## monoclinic Ge4SSeTe2 [#6], Te_Se^×, -1.5% biaxial epitaxial strain on (010) (ordered-phase indexing), 32-atom simulation cell
HSE06@PBE results
calculated largest eigenvalue gap in the neighborhood of the Fermi level: 0.344 eV
calculated energy gap between occupied and unoccupied states: 0.344 eV

## aluminum arsenide, As_Al^×, 32-atom supercell, As-rich conditions
MACE-MPA-0 (machine-learned potential) results
E_form: 0.83 eV

## rhombohedral TiTaC2 [#166], (11-20) slab, 6.2 Å thick film
GGA-PBEsol results
specific surface energy: 3.91 J m-2

## trigonal In2AlAs2Sb [#156], (11-20) slab, 6.5 Å thick film
PET-OMAD-S (machine-learned potential) results
specific surface energy: 0.50 J m-2

## rhombohedral Bi2MnFeO6 [#146]
PET-OMat-S (machine-learned potential) results
V/N: 12.9 Å^3/atom

## monoclinic ordered NiGe0.5Si0.5 [#4]
GGA-PBE results
electronic density of states near the Fermi level (within about 0.2 eV): 0.367 states/eV per atom

## tetragonal SrTiO3 [I4/mcm], neutral O vacancy (4-fold site), 40-atom cell, from the pure elements
SevenNet-l3i5+D3(BJ) (machine-learned potential) results
E_form: 5.17 eV

## LuGaO3 [C2/m]
MACE-MPA-0 (machine-learned potential) results
V/N: 13.1 Å^3/atom

## cubic lead(II) fluoride, (111) slab, 6.8 Å thick film
HSE06@PBE results
ionization potential: 7.50 eV

## tetragonal ordered Mg0.5Zn0.5O [#115], Zn_Mg^×, 32-site supercell
HSE06@PBE results
calculated largest eigenvalue gap in the neighborhood of the Fermi level: 3.567 eV
calculated energy gap between occupied and unoccupied states: 3.567 eV
observed: Mg0.5Zn0.5O (alloy): band gap = 4.5 eV (film, metastable solid solution)

## TaWMo2 [Cmm2], (010) surface, 9.1 Å film
LDA results
remark: doubtful: it includes the strain energy of another functional's geometry
specific surface energy: 3.41 J m-2

## Hf2RuNi [Fm-3m], (110) surface, 11.4 Å film
GGA-PBE results
workfunction: 4.04 eV